Calculated properties

Calculations on a thin (010)-oriented layer of Bi₅Sb₇ (about 13 Å thick ({11-20} on the underlying hexagonal axes)) with BEEF-vdW yield an IP of 4.51 eV. With r²SCAN+D3(BJ), we obtain for a free-standing 2D crystal of Hf₄S₇Se (Cm, No. 8) (2 layers) an IP of 6.47 eV. Calculations on the (1 1 0) BaKSb surface (F4̄3m, No. 216) (8.6 Å film) with DFT-r2SCAN yield an IP of 3.07 eV. With DFT-PBEsol, we obtain for the (001) surface of FeGeO3 clinopyroxene (C2/c) (5.0 Å film) an IP of 4.57 eV. Calculations on the (0 0 1) BaNCOI surface (Pnma, No. 62) (17.7 Å film) with DFT-HSE06 yield an IP of 6.37 eV. Calculations on the (112̄0) SnCa₂Te₃ surface (P3̄m1, No. 164) (13.4 Å film) with DFT-r2SCAN yield an IP of 4.41 eV. Calculations on the (1 1 0) Zn₂OS surface (I4̄2d, No. 122) (8.7 Å film) with r²SCAN+rVV10 yield an IP of 6.18 eV. With DFT-PBEsol, we obtain for the (010) surface of CsKC2 (Pnma) (14.6 Å film) an IP of 3.38 eV.